DFT results

When an O atom (bonded to 1 In, 1 Ga and 1 Zn; 2.84 Å from the defect) at an O vacancy holding one H (charge -1; as H on metal; the missing O was bonded to 2 In, 1 Ga and 1 Zn; nearest metals In at 1.6 Å, In at 2.0 Å, Zn at 2.2 Å, Ga at 3.3 Å and Ga at 3.4 Å) in InGaZnO4 in the amorphous state is calculated with HSE06 on r2SCAN geometries (remark: such values missed their lab check; a learned potential made the glass; metals trap two of the electrons, and in HSE06 such forms are almost never as stable as charge +1), the ¹⁷O quadrupolar coupling constant C_Q is 4.24 MHz.